compound & space group & theory & remark & electronic thermal conductivity by Wiedemann Franz at 300 K [W/(m K)] & bulk over shear modulus & longitudinal sound speed [km/s] & transverse sound speed [km/s] & mean sound speed [km/s] & Debye temperature [K] & minimum lattice thermal conductivity [W/(m K)] \\
\hline
InPdTi6 & Pm-3 & r2SCAN & metallic, and in good metals electrons carry most of the heat & 11 & 2.16 & 5.56 & 2.98 & 3.33 & 385 & 0.97 \\
fluorite-type ScH2 & - & r2SCAN & metallic, and in good metals electrons carry most of the heat & 50 & 1.38 & 8.30 & 5.04 & 5.57 & 797 & 2.4 \\